Simulation summary

Calculations on the (110) surface of RhPtNi2 (space group P4mm) (5.7 Å film) with r2SCAN (remark: doubtful: it includes the strain energy of another functional's geometry) yield a surface formation energy of 2.30 J/m2.
With HSE06, we obtain for the (001) face of tetragonal IrPt8 (space group I4/mmm) (7.8 Å thick layer) an electronic DOS in a window of about ±0.2 eV centered on the Fermi energy of 0.972 states/eV per atom.
Calculations on a neutral In vacancy in Ir7In (space group Fm-3m) (32-atom cell, In-rich) with LDA (remark: doubtful) yield a defect formation energy of 1.47 eV.
With PBEsol, we obtain for niobium at the silicon position in zincblende GeSi (1 in every 27 substituted) (remark: doubtful) a substitution energy E_sub of 2.95 eV.